According to an estimate of Eu²⁺'s light (r2SCAN+U ΔSCF and a learned potential's force constants, scaled to measurement), Sr$_{3}$SbBO$_{3}$ in No. 194 has a predicted 5d → 4f emission energy E$_{em}$ of Eu²⁺ of 2.15 eV. At the an estimate of Eu²⁺'s light (r2SCAN+U ΔSCF and a learned potential's force constants, scaled to measurement) level, Li$_{2}$CaO$_{2}$ in No. 164 shows a predicted 5d → 4f emission energy E$_{em}$ of Eu²⁺ of 1.75 eV. According to an estimate of Eu²⁺'s light (r2SCAN+U ΔSCF and a learned potential's force constants, scaled to measurement), Ca$_{2}$AlO$_{3}$Cl in No. 129 has a predicted 5d → 4f emission energy E$_{em}$ of Eu²⁺ of 2.25 eV.